* ordered UMo0.5W0.5N4 (I4/mmm, No. 139): PBEsol+SOC density of states N(E) averaged over approximately E_F ± 0.4 eV 0.538 states/eV per atom
* Ni4Ag3In3 (P-3m1): PBEsol density of states N(E) averaged over approximately E_F ± 0.4 eV 0.576 states/eV per atom
* TaZr4N4 (I4/m, No. 87), neutral Zr monovacancy, 36-atom supercell: optPBE-vdW density of states N(E) averaged over approximately E_F ± 0.4 eV 0.389 states/eV per atom
* Al3Pd2La (P6/mmm, No. 191), neutral Al monovacancy, 36-atom supercell: r2SCAN density of states N(E) averaged over approximately E_F ± 0.4 eV 0.471 states/eV per atom
* VWTa2S8 (P-6m2, No. 187): HSE06+D3(BJ) (remark: doubtful) density of states N(E) averaged over approximately E_F ± 0.4 eV 0.157 states/eV per atom
* AlZnPdBa (R3m, No. 160): r2SCAN+SOC density of states N(E) averaged over approximately E_F ± 0.4 eV 0.661 states/eV per atom
* La3Pt4 (R-3), Pd substituting for Pt (site 2 of 3), 1 in 16: HSE06 density of states N(E) averaged over approximately E_F ± 0.4 eV 0.427 states/eV per atom
* SiC (carborundum) (Cm, No. 8): LDA density of states N(E) averaged over approximately E_F ± 0.4 eV 0.077 states/eV per atom
* D022 tantalum trialuminide, Zn incorporated on the Ta sublattice, substituted fraction x = 1/9: r2SCAN density of states N(E) averaged over approximately E_F ± 0.4 eV 0.215 states/eV per atom
* Ru3HfSc2 (P4/mmm, No. 123): r2SCAN+SOC density of states N(E) averaged over approximately E_F ± 0.4 eV 0.662 states/eV per atom
* FeY4Ge8 (Pmm2, No. 25): PBEsol density of states N(E) averaged over approximately E_F ± 0.4 eV 0.559 states/eV per atom, degree of spin polarisation around E_F -9.46 %, highest spin moment of any atom 0.710 μB
* CoY3Sr (R-3m, No. 166): HSE03 density of states N(E) averaged over approximately E_F ± 0.4 eV 1.097 states/eV per atom
* Ni4PtMo (F-43m, No. 216), neutral Mo antisite on the Ni site, 24-atom supercell: MS0 density of states N(E) averaged over approximately E_F ± 0.4 eV 0.926 states/eV per atom
* RhIr2 (P4/mmm, No. 123), neutral Ir monovacancy (next to 12 Ir), 54-atom supercell: r2SCAN density of states N(E) averaged over approximately E_F ± 0.4 eV 1.052 states/eV per atom
* Hf5C3Si2 (C2/m, No. 12), neutral C monovacancy (site 2 of 2), 30-atom supercell: r2SCAN density of states N(E) averaged over approximately E_F ± 0.4 eV 0.353 states/eV per atom
* ordered AuIn0.5Al1.5 (P-4m2, No. 115): r2SCAN+D3(BJ) density of states N(E) averaged over approximately E_F ± 0.4 eV 0.275 states/eV per atom
* Cu5Rh2 (P-1, No. 2), Au incorporated on the Cu sublattice (next to 8 Cu and 4 Rh), substituted fraction x = 1/20: PBEsol density of states N(E) averaged over approximately E_F ± 0.4 eV 0.987 states/eV per atom
* PdTa2Ti5 (Fmm2, No. 42), neutral Ta monovacancy, 32-atom supercell: r2SCAN density of states N(E) averaged over approximately E_F ± 0.4 eV 1.292 states/eV per atom
* In5Ti2 (P4/mbm, No. 127): optB86b-vdW density of states N(E) averaged over approximately E_F ± 0.4 eV 0.691 states/eV per atom
* Ir4YGe6 (I-42m, No. 121): rev-vdW-DF2 density of states N(E) averaged over approximately E_F ± 0.4 eV 0.314 states/eV per atom
* ordered Hf0.2Zr0.2Ti0.6N (I4mm, No. 107): HSE06 density of states N(E) averaged over approximately E_F ± 0.4 eV 0.324 states/eV per atom
* LaPtNiAl (R3m), Ga substituting for Al, 1 in 8: HSE12s density of states N(E) averaged over approximately E_F ± 0.4 eV 0.483 states/eV per atom
* Al4Ta2Zr (I4/mmm, No. 139), neutral Al antisite on the Zr site, 28-atom supercell: HSE06 density of states N(E) averaged over approximately E_F ± 0.4 eV 0.322 states/eV per atom
* GaTi2C MAX phase, Ge incorporated on the C sublattice, substituted fraction x = 1/8: HSE06 density of states N(E) averaged over approximately E_F ± 0.4 eV 0.291 states/eV per atom
* ordered FeGa0.25Al0.75 (Pmmm, No. 47): PBEsol density of states N(E) averaged over approximately E_F ± 0.4 eV 1.101 states/eV per atom, degree of spin polarisation around E_F -57.51 %, highest spin moment of any atom 0.984 μB
* La6RhSb2 (P31m), neutral Sb vacancy, 27-atom cell: r2SCAN density of states N(E) averaged over approximately E_F ± 0.4 eV 1.177 states/eV per atom
* SnZrHfN (P-6m2, No. 187), neutral Zr self-interstitial, 32-atom supercell: PBEsol density of states N(E) averaged over approximately E_F ± 0.4 eV 0.446 states/eV per atom
* TaZrSr2O6 (P-1, No. 2), In incorporated on the Ta sublattice, substituted fraction x = 1/4: HSE06 density of states N(E) averaged over approximately E_F ± 0.4 eV 0.127 states/eV per atom
* Ga6Zr10N (P-31m, No. 162), neutral N antisite on the Ga site, 34-atom supercell: r2SCAN+D3(BJ) density of states N(E) averaged over approximately E_F ± 0.4 eV 0.705 states/eV per atom
* Ga2CuAu4Sr (R-3m, No. 166), Ag incorporated on the Cu sublattice, substituted fraction x = 1/4: r2SCAN density of states N(E) averaged over approximately E_F ± 0.4 eV 0.340 states/eV per atom
* Pt8AlMg15 (Imm2, No. 44): MS-PBEl density of states N(E) averaged over approximately E_F ± 0.4 eV 0.317 states/eV per atom
* TiNbCo4Al2 (P-4m2), Zr substituting for Ti, 1 in 4: PBEsol density of states N(E) averaged over approximately E_F ± 0.4 eV 0.830 states/eV per atom